Within HSE06 on r²SCAN geometries, an O atom (bonded to 3 In and 1 Ga; 3.42 Å from the defect) at an O vacancy holding one H (charge -1; as H on metal; the missing O was bonded to 2 Ga and 1 Zn; nearest metals Zn at 1.5 Å, Ga at 1.7 Å, Ga at 2.1 Å, In at 3.3 Å and In at 3.8 Å) in amorphous InGaZnO4 of low density (5.24 g/cm³) (remark: such values missed their lab check; a learned potential made the glass; metals trap two of the electrons, and in HSE06 such forms are almost never as stable as charge +1) is found to have a C_Q (e²qQ/h) of ¹⁷O of 1.93 MHz.